Simulation summary

bixbyite In2O3 (Ia-3), Er on In's site, C2-symmetric In site, charge +2; r2SCAN; Er–O distance to the 2 nearest O neighbors: 2.18 angstrom; k_stretch(Er–O) for the 2 nearest O atoms: 7.3 eV/Å²; interatomic distance r(Er–O) to the 3rd through 4th closest O atoms: 2.19 angstrom; Er–O bond-stretching force constant k (3rd–4th closest O atoms): 5.8 eV/Å²; Er–O distance (5th to 6th nearest O atoms): 2.20 angstrom; k_stretch(Er–O) for the 5th–6th nearest O: 7.3 eV/Å²